At the r2SCAN+rVV10 level, monoclinic Tl2Mn3Te6 (space group No. 12) shows an energy of formation of -0.40 eV per atom.